Q: What does RPBE on r²SCAN geometries give for dissolved Be in Re (P63/mmc) (remark: the same calculation in r2SCAN missed its lab check on differences between solutes)?
A: The Q_vac (equilibrium, from the most stable site) is 4.42 eV.

Q: What does PBEsol on r²SCAN geometries give for dissolved Na in Ag (Fm-3m) (remark: the same calculation in r2SCAN missed its lab check on differences between solutes)?
A: The Q_vac (equilibrium, from the most stable site) is 1.55 eV.

Task: estimate the RPBE on r²SCAN geometries result for dissolved Cr in Hf (P6₃/mmc) (remark: the same calculation in r2SCAN missed its lab check on differences between solutes).
Answer: Q_vac (equilibrium, from the most stable site) 3.01 eV

Task: estimate the r²SCAN result for dissolved Be in W (Pm-3n) (remark: this method missed its lab check on differences between solutes).
Answer: Q_vac (equilibrium, from the most stable site) 6.34 eV

Q: What does optB86b-vdW on r²SCAN geometries give for dissolved Be in Mo (Im-3m) (remark: the same calculation in r2SCAN missed its lab check on differences between solutes)?
A: The Q_vac (equilibrium, from the most stable site) is 4.07 eV.

Task: estimate the RPBE on r²SCAN geometries result for dissolved Au in Os (P6₃/mmc) (remark: the same calculation in r2SCAN missed its lab check on differences between solutes).
Answer: Q_vac (equilibrium, from the most stable site) 5.45 eV

Q: What does r²SCAN give for dissolved Bi in Au (Fm-3m) (remark: this method missed its lab check on differences between solutes)?
A: The Q_vac (equilibrium, from the most stable site) is 0.67 eV.